DFT results

## Y3Au3Ag3AlGa2 [Imm2]
r2SCAN results
remark: doubtful: the cell and its end members may not have kept one structure
mixing energy relative to YAuAgAl and YAuAgGa in the F4̄3m structure: -6.628 meV per atom

## GaAl₂Ag₃Au₃Y₃ [Imm2, No. 44]
vdW-DF-C09 results
remark: doubtful: it includes the strain energy of another functional's geometry
mixing energy relative to YAuAgAl and YAuAgGa in the F4̄3m structure: -4.309 meV per atom